formula & space group & method & remark & result \\
\hline
Zr3Zn3C & Fd-3m & r²SCAN & - & modulus of rigidity 83.5 GPa; elastic modulus (E) 207 GPa; transverse contraction ratio 0.24; volumetric mass density 7.08 g/cm3; bulk modulus of elasticity 134 GPa; universal anisotropy factor A$_{U}$ 0.00 \\
Ca$_{3}$Au$_{8}$Ga$_{3}$ & C2/m & r²SCAN & - & C$_{44}$ 23.1 GPa; C$_{55}$ 19.0 GPa; C$_{66}$ 29.0 GPa; C$_{15}$ -1.8 GPa; C$_{25}$ -4.7 GPa; C$_{35}$ 0.0 GPa \\
Li$_{4}$TmY$_{3}$Se$_{8}$ & R$\bar{3}$m & r²SCAN & - & hole eff. mass (ab plane) 1.9 mₑ; hole eff. mass (c direction) 0.36 mₑ \\
CaMgAsI & R$\bar{3}$m & r2SCAN+rVV10 & - & DOS effective mass m$_{d}$* of the conduction band 1.6 mₑ; N$_{c}$ at room temperature 5e+19 per cm³; energy separation between the two lowest conduction bands 0.47 eV; valence-band hole effective mass 1.2 mₑ; DOS effective mass m*$_{DOS}$ (holes) 2.4 mₑ; valence-band effective DOS at room temperature 9.5e+19 per cm³ \\
Ca$_{3}$ScAg$_{4}$ & P4/mmm & r²SCAN & - & Sc-site V$_{zz}$ 1.39 ×10²¹ V/m²; scandium electric field gradient (EFG) asymmetry parameter 0.00; Sc NQCC (absolute value) 7.38 MHz; highest-frequency Sc NQR line 1.58 MHz \\
tetragonal europium vanadate & I4$_{1}$/amd & r²SCAN & - & 5d orbital population per Eu atom (occupied states) 1.1; occupied Eu 5d band center relative to the valence band maximum -2.83 eV; 4f orbital population per Eu atom (occupied states) 6.1; occupied Eu 4f band center relative to the valence band maximum -0.95 eV; 3d orbital population per V atom (occupied states) 2.9; occupied V 3d band center relative to the valence band maximum -3.24 eV \\
C$_{17}$H$_{14}$S & P$\bar{1}$ & r2SCAN+rVV10 & - & DOS effective mass m$_{d}$* of the conduction band 3.6 mₑ; N$_{c}$ at room temperature 1.7e+20 per cm³; energy separation between the two lowest conduction bands 0.01 eV; valence-band hole effective mass 3.0 mₑ; DOS effective mass m*$_{DOS}$ (holes) 3.0 mₑ; valence-band effective DOS at room temperature 1.3e+20 per cm³ \\
K$_{3}$Pr$_{2}$AcO$_{6}$ & C2/m & HSE & 4f levels left out & calculated minimum direct band gap 5.04 eV; calculated band gap in the presence of spin-orbit coupling 4.89 eV; calculated lowest direct bandgap including spin-orbit interaction 4.89 eV \\
RbHg$_{2}$O$_{2}$ & P$\bar{1}$ & r²SCAN & - & calculated minimum direct band gap 2.07 eV; calculated band gap in the presence of spin-orbit coupling 1.80 eV \\
MgZn2V3O8 & C2/m & r2SCAN + SOC & - & magnetocrystalline anisotropy K 0.074 MJ/m³; MAE 0.023 meV per magnetic atom \\
Y$_{5}$Se$_{6}$ & C2/m & r2SCAN+rVV10 & - & formation energy -2.2 eV per atom \\
Ba$_{3}$SrPo$_{4}$ & Cmmm & r2SCAN+rVV10 & - & formation energy -1.8 eV per atom \\
Ti$_{2}$NbZn$_{3}$ & P4/mmm & r²SCAN & - & real permittivity ε′ at 633 nm 2.3; imaginary dielectric function ε$_{2}$(633 nm) 19 \\
SrRuZn$_{3}$ & C2/m & r²SCAN & - & bare plasma frequency ω$_{pl}$ 1.73 eV; rms Fermi velocity ⟨v_F²⟩^(1/2) 3.15 ×10⁵ m/s; resistivity–mean free path product (ρλ) 55.3 ×10⁻¹⁶ Ω m²; lowest Drude plasma frequency 1.35 eV; maximum Drude plasma frequency 1.97 eV; product of bulk resistivity and mean free path (ρ$_{0λ}$) along the optimal axis 44.6 ×10⁻¹⁶ Ω m² \\
CsHf$_{2}$(PO$_{4}$)$_{3}$ & R$\bar{3}$c & r²SCAN & - & B/G 2.06; longitudinal acoustic velocity 6.35 km s⁻¹; transverse speed of sound 3.45 km s⁻¹; v$_{m}$ 3.85 km s⁻¹; Debye temp. 468 K; minimum lattice thermal conductivity 1.2 W/mK \\
SrCa$_{5}$Ga$_{6}$ & Cmmm & r²SCAN & - & average Bader volume per Sr atom 20.1 Å3; average Bader volume per Ca atom 15.0 Å3; average Bader volume per Ga atom 34.3 Å3 \\